First-principles data

UAs (R-3m); DFT-PBE; density: 10.80 g/cm³; energy above competing phases: -62 meV/atom; cohesive energy: 5.35 eV/atom; states at Fermi level: 1.34 per eV per atom; vs measured: UAs (Fm-3m): cohesive energy 1046 kJ/mol, or 5.421 eV per atom (heats of formation); UAs (face-centred cubic, Fm-3m): density 10.77 g/cm³
Nb₆SiB₃ (Amm2); DFT-PBE; density: 7.56 g/cm³; energy above competing phases: 59 meV/atom; cohesive energy: 7.16 eV/atom; states at Fermi level: 0.33 per eV per atom
CsCuF₄ (P6̄2m); DFT-HSE06; net moment: 0.00 μB/atom
NaBF₄ (sodium fluoborate) (I4₁/a); DFT-r2SCAN; density: 2.85 g/cm³; cohesive energy: 4.96 eV/atom; vs measured: NaBF4 (orthorhombic, Cmcm): density 2.47 g/cm³